DFT results

HSE06@PBE predicts that Ga8Te3Se3S2 (Pm) has a calculated band gap of 1.35 eV.